* adsorbate-free Si(001)-(2×1), reaction PH2C(CH3)3(g) → PHC(CH3)3* + H* (dissociative adsorption) at neighbouring atoms of two dimers in one row (bare Si and bare Si), 2.36 nm² cell: RPBE//r2SCAN+rVV10 (remark: not checked against measurements) adsorption energy before reaction (negative if bound) -0.85 eV
* amorphous SiO2 with 4.1 OH per nm², reaction O-SiPh(OMe)2* + H2O → O-SiPh(OH)(OMe)* + MeOH (co-reactant's ligand exchange; following O-H* + SiPh(OMe)3 → O-SiPh(OMe)2* + MeOH; the grafted Si is bonded to one O of the surface), 1.45 nm² cell: r2SCAN+rVV10 (remark: not checked against measurements; one patch of a glass that a learned potential made) adsorption energy before reaction (negative if bound) -0.65 eV, reaction energy (from the separated reactants to the separated products) 0.17 eV, reaction energy (from the separated reactants to the separated products, at the best site found) 0.08 eV, reaction energy (from the separated reactants to the adsorbed products, before desorption) -0.19 eV, desorption energy of the gaseous product 0.36 eV